* Si(100)-(2×1), with one Cl on each dimer atom, one impact of a neutral 75 eV Ar atom, incident along the normal, aimed at a point 0.1 Å from the highest Si atom, on a line that passes 0.75 Å from Cl 1.9 Å above the top and 0.10 Å from Si at the top, slab at 0 K: RPBE on r²SCAN geometries (remark: not checked against measurements; not converged with the k-mesh; a longer run might end differently; one trajectory, not a mean) energy of the relaxed post-impact slab and all outgoing species at rest, relative to the initial slab plus the isolated projectile 10.61 eV